| compound | symmetry | theory | remark | electrons' distance to the next band at their edge [eV] | hole mass in the heaviest direction [mₑ] | electrons' least distance to the next band, among the states near their edge [eV] |
|---|---|---|---|---|---|---|
| NaBiF₆ (sodium hexafluorobismuthate) | R-3 | r²SCAN+rVV10 | or more | 5.00 | 50 | 5.00 |